Simulation summary

DFT (r2SCAN) gives the inclusion of four cubically stacked layers on (0001) in InAs (indium monoarsenide) [P6_3mc] (both interfaces combined) a normal displacement across the fault (positive for expansion) of -0.047 Å and a potential energy offset for electrons across the fault, cation-face side minus anion-face side of -0.044 eV. DFT (r2SCAN) predicts that an In atom (neighbours O at 2.04, 2.11, 2.15, 2.16 and 2.21 Å; nearest metal In at 3.13 Å; 2.56 Å from the defect) at an O vacancy (charge +1; the missing O was bonded to 2 In and 1 Ga; nearest metals Ga at 2.0 Å, In at 2.3 Å, In at 2.6 Å, Zn at 2.8 Å and In at 3.1 Å) in a-InGaZnO4 model prepared by cooling at 270 K/ps (remark: not checked against measurements; a learned potential made the glass; this method's Ga and In couplings were 30 to 70% too small in two measured radicals; the isotropic part lacks core polarization; this form is never the stable one in HSE06) has a Fermi contact term for ¹¹⁵In of 133 MHz, a weakest principal hyperfine coupling to the indium-115 nucleus of 128 MHz, a ¹¹⁵In A-tensor principal value (middle by absolute value) of 129 MHz and a ¹¹⁵In hyperfine interaction along the principal axis of strongest coupling of 143 MHz. RPBE predicts that an isolated Cu adatom on Ta(110) with 25% Ag in the top layer (remark: the same calculation in r2SCAN+rVV10 missed its lab check on metal adatoms; the added element's arrangement is assumed) has an adatom binding energy relative to the free atom (negative = bound) of -3.085 eV. rev-vdW-DF2//r2SCAN+rVV10 gives Mo(C6H6)2 adsorbed on a full inhibitor layer of acetic acid (bound by AcOH → C2H3O* + O* + ½ H2; 3.9 per nm²), less one molecule per cell, on bare Mo(110) (1.54 nm² cell) (remark: not checked against measurements; a structure isn't fully relaxed) an energy of molecular adsorption, with negative values meaning bound of -0.99 eV. CCSD(T)//PBE0-D3(BJ) predicts that the gas-phase reaction SiH2(NHtBu)2 + HF → SiHF(NHtBu)2 + H2 (remark: not checked against measurements; the barrier from the reactants' complex may be much higher) has an apparent enthalpy barrier of the single step at 298 K, relative to infinitely separated reactants of 115.6 kJ mol⁻¹. transition-state theory on optB88-vdW//r2SCAN+rVV10 (no better than guessing on published processes) gives the initial uptake of bis(ethylcyclopentadienyl)ruthenium after the inhibitor 2,2,6,6-tetramethyl-3,5-heptanedione (enol) (100 Pa; a layer with a one-molecule gap in each cell wherever it stays) on bare Ru(0001) against SiOCH (modelled by methylated amorphous SiO2 with 2.8 Si-CH3 and 1.4 OH per nm²) (gas-phase precursor at a pressure of 10 Pa) (remark: r2SCAN+rVV10 missed its lab check on sticking probabilities; first steps on ideal surfaces, not a film's selectivity; one patch of a glass that a learned potential made; the limits are for a further step that takes 1 s or no time; the slab may have a lower form; this approach missed its lab check on selectivity; uptake on Ru(0001) is rough; uptake on SiOCH may be too high) a lower bound on the uptake rate on Ru(0001) relative to that on SiOCH at 150 °C, as log10 of 14.4 and an upper limit of log10 of the uptake rate on Ru(0001) over that on SiOCH at 150 °C of 18.1. LAK on r2SCAN geometries gives a Zn atom (bonded to 4 O at 1.93 to 2.00 Å) in amorphous mixed oxide of indium, gallium and zinc in the atomic proportions 5:1:6 (defect-free quenched configuration #3) (remark: such values missed their lab check; a learned potential made the glass) a ⁶⁷Zn quadrupolar coupling constant C_Q of 22.7 MHz. RPBE gives a carbon-on-nitrogen substitution (C_N) in θ-tantalum(III) nitride (remark: not checked against measurements) an algebraically smallest eigenvalue of Pij, the elastic dipole tensor (positive if the crystal expands) of 2.0 eV, a P2, elastic dipole tensor eigenvalue with P1 ≤ P2 ≤ P3 (positive for expansion) of 3.5 eV and a largest eigenvalue of the defect force-dipole tensor (positive when the defect expands the lattice) of 3.5 eV. harmonic transition-state theory on RPBE//rev-vdW-DF2 gives the surface reaction N2O_ads → N2_ads + O_ads on single-crystal Co(0001) a log10(k_rev/s⁻¹) at 300 °C, per site at unit coverages of -15.3 and a log10 of the reactive sticking probability at 300 °C of -6.9. optB86b-vdW gives 3R-stacked bilayer MoSe2 (AbA BcB) (ε_biaxial = -1%, registry given bottom first, anions in caps) (remark: not checked against measurements; sensitive to the choice of valence shells) a spacing of the atomic planes bounding the van der Waals gap of 3.188 Å. harmonic transition-state theory on rev-vdW-DF2 gives the Ir(C2H5)F5* + H* → IrF5* + C2H6* step on the (110) surface of IrAl with mixed Al/Ir termination (remark: this method missed its lab check on barriers; only an estimate, as no saddle converged) a log10 of the forward rate constant in s⁻¹ at 200 °C, per site at unit coverages of 1.1, a log10 of the forward rate constant in s⁻¹ at 300 °C, per site at unit coverages of 3.0, a log10 of the forward rate constant in s⁻¹ at 400 °C, per site at unit coverages of 4.4 and a log10(k_rev/s⁻¹) at 300 °C, per site at unit coverages of -6.4. r2SCAN+rVV10 predicts that one Ar atom in a-C:H network whose H atomic fraction is 36% (represented by C96H54) (at rest in the lowest-energy site of one cell, centered 2.88 Å from the nearest atom of the pristine glass, shortest contact Ar–H 2.89 Å) (remark: the glass is a bond-switching model) has a highest harmonic eigenfrequency of the guest with the glass immobilised of 60 cm⁻¹, an ω_harm of the guest (2nd highest mode, fixed host) of 40 cm⁻¹ and an ω_harm of the guest (3rd highest mode, fixed host) of 30 cm⁻¹. DD-r2SCAN gives an interstitial rhodium atom (Rh_i) in monoclinic hafnium dioxide (total magnetic moment 1 μB for q = 0 and 0 μB for q = -1) (remark: one charge is never the lowest (negative U); a lower electronic state was found; one vibration describes it poorly; the host also self-traps holes; such values missed their lab check) a free-to-bound emission linewidth at 0 K (hole capture in charge state -1) of 0.39 eV. r2SCAN+rVV10//rev-vdW-DF2 gives the reaction NH* + O* → OH* + N* on Ru(10-11) (remark: the same calculation in rev-vdW-DF2 missed its lab check) a ΔE‡ from the separately adsorbed reactants of 1.49 eV. B3LYP-D4/C-PCM gives the third intermediate in the aqueous oxidation of the Ga-P bond of GaCl2(H2O)-PH2 (a cluster model of GaP) by H2O2 (3 further explicit waters, etchant at 1 mol/L, multistep oxidation; at this point: with the bond whole and a new group other than water on the metal after the oxidant has split) a Ga–P distance to the leaving group of 2.408 Å. DFT (r2SCAN) gives titanium segregated at the Ru(0001)∥TiN(001) coincidence interface (interfacial solute density of one atom per 1.01 nm², 16:11 surface cells in coincidence at 4.3°, TiN side strained by 3.1% and -0.2%) (remark: not checked against measurements; an idealized interface, with no sites tried inside the TiN) an E_seg^FS, solute from a bulk substitutional site in Ru to the TiN fracture surface (negative = binding) of 3.08 eV.